DFT results

formula	symmetry	case	method	remark	base-10 logarithm of the mass-action constant for pair formation at 100 °C (dilute solution, concentrations per host atom)	base-10 logarithm of the mass-action constant for pair formation at 400 °C (dilute solution, concentrations per host atom)
Mo	Im-3m	interstitial-substitutional C-S pair (S on the Mo site), supercell with 108 lattice sites	r2SCAN meta-GGA	not checked against measurements; the interaction reaches far, so further shells and periodic images may matter; only an order of magnitude, with no vibrational entropy	12.2	6.6